Within r2SCAN+rVV10, Pb2S5 (space group P1) is found to have a modulus of rigidity (G) of 16 GPa and a modulus of elasticity of 42 GPa.
monoclinic Al7YN8 (space group Cm) was studied in r²SCAN, where its modulus of rigidity (G) equals 93 GPa and its modulus of elasticity equals 240 GPa.